r2SCAN run on Y3Cu5 in Pnma finished: volume = 19 Å³/atom
r²SCAN+rVV10 run on calcium yttrium selenide (Ca2Y2Se5) in P-3m1 finished: volume = 27 Å³/atom
r²SCAN+rVV10 run on Hf4Ge7MoF32 in Pm finished: volume = 15 Å³/atom
r2SCAN run on Sc13Ru7IrPt6Si in P1 finished: volume = 16 Å³/atom